Calculated properties

1. a-SiO2 with a surface OH coverage of 4.1 per nm², reaction O-[C3H9Si]* + AlMe3 → O-AlMe2* + [C3H9Si]Me (AlMe3 = trimethylaluminium) at a full inhibitor layer of (dimethylamino)trimethylsilane (bound by SiMe3(NMe2) + H* → SiC3H9* + C2H7N; 2.8 per nm²), simulation cell cross-section 1.45 nm²: rev-vdW-DF2//r2SCAN+rVV10 (remark: not checked against measurements; one patch of a glass that a learned potential made; the slab has a lower form) transition-state energy (relative to the separated reactants) 1.22 eV, activation barrier (from the adsorbed state) 1.68 eV, reaction energy (from the separated reactants to the adsorbed products) -0.84 eV, reaction energy (from the separated reactants to the separated products) -0.59 eV